Calculated properties

Within harmonic transition-state theory on RPBE//rev-vdW-DF2, CH₃CH₂CH₂(ads) → CH₃CHCH₂(ads) + H(ads) on Si-terminated NbSi₂(10-12) is found to have a lg(k_fwd/s⁻¹) at 200 °C of -3.8, a lg(k_fwd/s⁻¹) at 300 °C of -0.9, a lg(k_fwd/s⁻¹) at 400 °C of 1.2 and a log10 of the reverse reaction rate per site in s⁻¹ at unit coverages and 300 °C of 3.0. Within optB88-vdW//rev-vdW-DF2, cyclo[C(CH3)CH2CH2CH2CH] adsorbed on Al/Sc-terminated Al3Sc(111) (remark: the same calculation in rev-vdW-DF2 missed its lab check) is found to have an adsorption energy E_ads (negative = bound) of -0.73 eV and a formation energy with CH₄(g) and H₂(g) as reference states of 4.51 eV. Within r2SCAN+rVV10, the reaction Ru(acac)2(CO)2 → Ru(acac)2(CO)* + CO (Ru(acac)2(CO)2 = bis(acetylacetonato)dicarbonylruthenium) on β-Si₃N₄(0001) with surface group densities of 6.0 nm⁻² (OH) and 6.0 nm⁻² (NH) (1.50 nm² supercell) (remark: not checked against measurements; the slab has a lower form) is found to have a ΔEr for forming the adsorbed products from the non-interacting reactants of 0.34 eV, a ΔE_rxn (separated reactants → separated products) of 0.54 eV and an energy cost of desorbing the volatile by-product of 0.20 eV. Within harmonic transition-state theory on RPBE//rev-vdW-DF2, splitting of Ir(CO)₄* into co-products Ir(CO)₃* and CO* on the (111) face of iridium is found to have a log10 of the reverse reaction rate per site in s⁻¹ at unit coverages and 300 °C of 2.2. Within rev-vdW-DF2, RuBr₃ (P6₃/mcm) (remark: not checked against measurements; has imaginary modes; open d shells are described poorly without a U) is found to have a harmonic-phonon reaction free energy for formation from solid Ru and Br₂ gas (200 °C, 1 bar) of -0.218 eV atom⁻¹, a harmonic-phonon reaction free energy for formation from solid Ru and Br₂ gas (300 °C, 1 bar) of -0.157 eV atom⁻¹ and a harmonic-phonon reaction free energy for formation from solid Ru and Br₂ gas (400 °C, 1 bar) of -0.098 eV atom⁻¹. Within DFT-HSE06, oxygen vacancy (V_O) in amorphous indium gallium zinc oxide with In:Ga:Zn = 3:2:1 (mean over 4 sampled sites with 2 In + 1 Ga around O, Fermi level at the conduction band bottom, relative to ½O₂) (remark: a learned potential made the glass; not checked against measurements) is found to have an energy of formation for charge state +2 of 2.66 eV. the acid dissociation [Pd(NO₃)(H₂O)₃]⁺ ⇌ [Pd(NO₃)(OH)(H₂O)₂] + H⁺ in water (ligand, in any protonation state: nitrate) was studied in DLPNO-CCSD(T)/CBS//B3LYP-D4 plus ωB97M-V/SMD solvation with no outer waters and a literature proton hydration energy (remark: the same calculation in ωB97M-V/SMD missed its lab check; the method's mean absolute error on like measurements is 4.4 log units), where its negative base-10 logarithm of the acid dissociation constant at 25 °C equals 1.2. A C atom (in C13H17HfO; bonded to 3 H and C; 6.1 Å above the adsorbate-free surface's top heavy atom) of the adsorbed product of the step Si-H* + Hf(MeCp)2Me(OMe) → Si-Hf(MeCp)2(OMe)* + CH4 on dimerized Si(100) (2×1) with a monolayer of H, one on each dimer atom (adsorbed at a surface density of 0.85 × 10¹⁴ per cm²) was studied in r2SCAN ΔSCF on r2SCAN+rVV10 geometries (remark: its lab check passed, but had no case like this; the product may have lower forms), where its binding energy Eb of the carbon 1s level with respect to the vacuum level of the surface without adsorbates (calibrated to one measured line) equals 290.71 eV.